Simulation summary

| Crystal | Space group | Case | Functional | WF [eV] | lab value |
|---|---|---|---|---|---|
| B20 NiSi | P213 | (001) surface, 9.0 Å film | PW91 | 4.63 | NiSi (Pnma): work function = 4.84 eV (approximate value) |
| monoclinic NbWMo2S8 | Pm | two-dimensional crystal, 1L | PBE+D3(BJ) | 5.81 | - |
| cubic tungsten | Im-3m | (111) slab, thickness t = 5.5 Å | r²SCAN | 4.20 | work function = 4.47 eV (single crystal, (111) face, clean surface) |
| rhombohedral ordered W0.25Mo0.75 | R-3m | (0001) slab, thickness t = 5.4 Å | GGA-PBEsol | 4.16 | - |
| Zr3CN2 | P-3m1 | (10-10) surface, 11.3 Å film | LDA | 3.86 | - |
| BaTaS3 | - | (10-10) thin film, approx. thickness 12 Å, Te instead of the outermost S | GGA-PBE | 3.50 | - |
| RuNiSi2 | - | (110) thin film, roughly 8 angstroms thick | GGA-PBE | 4.70 | - |
| rhombohedral CoNiSi4 | R-3m | (11-20) slab, thickness t = 7.5 Å | WC | 4.93 | - |